Computed values

TiPtS2Se2 (P-3m1) / r2SCAN+D3(BJ)+SOC / density of states within about 0.2 eV of the Fermi energy: 0.273 states/eV per atom
W₂ZrS₆ (C2/m, no. 12) / r2SCAN+D3(BJ) / density of states within about 0.2 eV of the Fermi energy: 0.276 states/eV per atom
IrTi₂Si₂ (Immm, no. 71) / TM / density of states within about 0.2 eV of the Fermi energy: 0.781 states/eV per atom
Si₄C₃Ge (P4̄3m, no. 215) / LAK / density of states within about 0.2 eV of the Fermi energy: 0.092 states/eV per atom
Mn₂CaAs₂ (P3̄m1, no. 164) / MS2 (remark: not the ground state) / density of states within about 0.2 eV of the Fermi energy: 0.390 states/eV per atom / spin polarization near the Fermi level: -38.93 % / maximum spin magnetic moment on a single atom: 4.274 μ_B
Zn₂AuZr₃ (P4/mmm, no. 123) / WC / density of states within about 0.2 eV of the Fermi energy: 0.721 states/eV per atom
Ag₄PdSr (P6̄m2, no. 187) / DFT (r2SCAN) / density of states within about 0.2 eV of the Fermi energy: 0.274 states/eV per atom
Ir3Pb2Al (P4/mmm) / DFT-PBEsol / density of states within about 0.2 eV of the Fermi energy: 0.450 states/eV per atom
Ba2HfTaO6 (Fm-3m) / mBEEF / density of states within about 0.2 eV of the Fermi energy: 0.206 states/eV per atom
LaNa₂Ba (P4/mmm, no. 123) / BLYP / density of states within about 0.2 eV of the Fermi energy: 1.327 states/eV per atom
FeVNb (Imma, no. 74), +1.2% isotropic strain within the (010) plane / hybrid DFT (HSE06) / density of states within about 0.2 eV of the Fermi energy: 0.517 states/eV per atom / E(ε) − E(0): 5.551 meV/atom / mean in-plane stress σ∥ (positive = tensile): 5.316 GPa
CrB-type NbB (Cmcm) / r2SCAN-L / density of states within about 0.2 eV of the Fermi energy: 0.245 states/eV per atom / average vF: 5.756 10⁵ m/s
NbWCN (I41md) / rev-vdW-DF2 / density of states within about 0.2 eV of the Fermi energy: 0.476 states/eV per atom
cubic zirconium(III) nitride, -0.8% isotropic strain within the (110) plane / AM05 / density of states within about 0.2 eV of the Fermi energy: 0.329 states/eV per atom / average vF: 10.20 10⁵ m/s
ZnFeY₂C (P4/mmm, no. 123), +2.4% [110] uniaxial strain / HSE12s / density of states within about 0.2 eV of the Fermi energy: 0.396 states/eV per atom / E(ε) − E(0): 3.488 meV/atom / σ_uniaxial (tensile > 0): 2.640 GPa
W₃Mo₂C₅ (Amm2, no. 38) / vdW-DF3-opt1 / density of states within about 0.2 eV of the Fermi energy: 0.185 states/eV per atom